Crystal  Symmetry  System  measured  Functional  Remark  Result
AlGe  P-1  -  -  MS0  -  density of states within about 0.2 eV of the Fermi level 0.022 states/eV per atom
tetragonal Hf2Si  No. 140  -  -  PBEsol  -  density of states within about 0.2 eV of the Fermi level 0.410 states/eV per atom
hexagonal Ti2NbMoN4  No. 187  -  -  r²SCAN+SOC  -  density of states within about 0.2 eV of the Fermi level 0.608 states/eV per atom
L12 MnNi3  Pm-3m  -2% uniaxial strain along [001]  unstrained MnNi3 (Pm-3m): ordered moment = 3.18 μB (for Mn, ordered alloy, average Mn moment)  PBEsol  -  density of states within about 0.2 eV of the Fermi level 1.144 states/eV per atom; mean Fermi velocity 2.367 10⁵ m/s; spin polarisation near the Fermi level 14.39 %; largest spin moment on one atom 3.034 μB; energy relative to the unstrained cell 2.353 meV/atom; uniaxial stress, positive in tension -3.409 GPa
Hf2AlN3  Immm  -  -  vdW-DF-C09  -  density of states within about 0.2 eV of the Fermi level 0.226 states/eV per atom
Zr2AgAl  P4/mmm  +1% uniaxial strain along [110]  -  PBEsol  doubtful: the average over energy may be far from the value at the Fermi level itself, and can even change the other way  density of states within about 0.2 eV of the Fermi level 0.790 states/eV per atom
NbPt  Pmma  -  -  SG4  -  density of states within about 0.2 eV of the Fermi level 0.831 states/eV per atom; mean Fermi velocity 4.122 10⁵ m/s
rhombohedral Al5N2P2Sb  No. 160  +0.75% [11-20] uniaxial strain  -  LDA  doubtful  density of states within about 0.2 eV of the Fermi level 0.207 states/eV per atom